{"compound": "Ba₂CuAgO₃", "space_group": "Cm", "method": "r2SCAN", "mean atomic volume [Å³/atom]": 21.9}
{"compound": "NbAgAu3", "space_group": "Cm", "method": "r2SCAN+SOC", "computed bandgap [eV]": 0.00}
{"compound": "ScIn₂AuO₆", "space_group": "P1̄", "method": "r2SCAN", "ΔHf [eV/atom]": -1.89}
{"compound": "Cs₂Ag₂HfS₄", "space_group": "C222", "method": "rSCAN", "average electron effective mass [mₑ]": 0.38}